First-principles data

Crystal & Space group & Method & Result \\
\hline
Cu$_{2}$CdGeSe$_{3}$S & Cm & the study of doping limits (r2SCAN+rVV10, against HSE06's band edges) & n-type dopability limit below the conduction-band minimum (CBM) 0.37 eV; p-type pinning level E$_{pin}$ − E$_{VBM}$ 0.06 eV; minimum of the electron and hole doping limits 0.06 eV \\
CdAlAsSe & R3m & the study of doping limits (r2SCAN, against HSE06's band edges) & n-type dopability limit below the conduction-band minimum (CBM) 0.02 eV; p-type pinning level E$_{pin}$ − E$_{VBM}$ 0.61 eV \\
KZnP & P6$_{3}$/mmc & the study of doping limits (r2SCAN+rVV10, against HSE06's band edges) & n-type dopability limit below the conduction-band minimum (CBM) -0.29 eV; p-type pinning level E$_{pin}$ − E$_{VBM}$ -0.88 eV; max(n-type doping limit below CBM, p-type doping limit above VBM) -0.29 eV \\
Rb$_{2}$ZnSnSe$_{4}$ & I$\bar{4}$2m & the study of doping limits (r2SCAN, against HSE06's band edges) & n-type dopability limit below the conduction-band minimum (CBM) 1.05 eV \\
defect chalcopyrite HgGa2Te4 & I-4 & the study of doping limits (r2SCAN, against HSE06's band edges) & n-type dopability limit below the conduction-band minimum (CBM) 0.19 eV; p-type pinning level E$_{pin}$ − E$_{VBM}$ 0.25 eV \\
Ag$_{2}$Ga$_{2}$TeSe$_{3}$ & C2 & the study of doping limits (r2SCAN+rVV10, against HSE06's band edges) & n-type dopability limit below the conduction-band minimum (CBM) 0.45 eV; p-type pinning level E$_{pin}$ − E$_{VBM}$ -0.04 eV; max(n-type doping limit below CBM, p-type doping limit above VBM) 0.45 eV \\
BaSr7Ti8O24 & Pm-3m & the study of doping limits (r2SCAN, against HSE06's band edges) & n-type dopability limit below the conduction-band minimum (CBM) -1.22 eV; p-type pinning level E$_{pin}$ − E$_{VBM}$ 1.12 eV; minimum of the electron and hole doping limits -1.22 eV \\
Ba3Ga2O6 & I4/mmm & the study of doping limits (r2SCAN, against HSE06's band edges) & n-type dopability limit below the conduction-band minimum (CBM) -0.064 eV; p-type pinning level E$_{pin}$ − E$_{VBM}$ 1.12 eV \\